Computed values

DFT-r2SCAN predicts that BiInO3 (bismuth indate) (R-3) has a vibrational contribution to the free energy at 50 K of 50 meV/atom, a vibrational contribution to the free energy at 100 K of 47 meV/atom, a vibrational contribution to the free energy at 200 K of 33 meV/atom, a vibrational contribution to the free energy at 298 K of 11 meV/atom, a vibrational contribution to the free energy at 600 K of -97 meV/atom and a vibrational contribution to the free energy at 1000 K of -298 meV/atom. r²SCAN with spin–orbit coupling gives Zn2Pt3O8 (C2/m) a thermoelectric power of the undoped crystal at 900 K with density-of-states scattering of -515 μV K⁻¹. r²SCAN+rVV10 predicts that CeClTe (P4/nmm) (calculated at 600 K) has a lattice heat conductivity of 1.9 W/(m K), a lattice contribution to thermal conductivity in the isotopically pure limit of 1.9 W/(m K), a κ_lat (grain size 100 nm) of 1.7 W/(m K), a phonon thermal diffusivity of 1.3 mm²/s, a CV/V of 1.48 MJ/(m³ K) and a specific-heat-weighted anharmonic phonon linewidth in percent of frequency of 4.2. r²SCAN+U+rVV10 predicts that Br6CrRh (C2) (calculated at 300 K) has a phononic part of the thermal conductivity for heat flow along the crystallographic a axis of 5.9 W/(m K), a κL,b of 5.7 W/(m K) and a LTC along the c-axis of 1.4 W/(m K). HSE06 with spin–orbit coupling gives CuInS3Sr (P2_1/m) an intrinsic Seebeck coefficient at 900 K of -487 μV K⁻¹. DFT-r2SCAN gives B6BrCs3H12S4 (P6_3mc) a ΔHf of -0.60 eV atom⁻¹. DFT-r2SCAN gives AgCr4Se8Zn (F-43m) an ω_max of 282 cm⁻¹, a centroid of the phonon DOS of 166 cm⁻¹, a first-moment Debye temperature of 318 K, a largest frequency gap in the phonon band structure of 7 cm⁻¹, a zero-point energy correction of 30.8 meV/atom and a mass-specific isochoric heat capacity at 298 K of 0.325 J g⁻¹ K⁻¹. PBEsol with spin–orbit coupling gives HfNTa (P4/nmm) an energy below which phonons contribute half of the electrical resistivity at 77 K of 14 meV.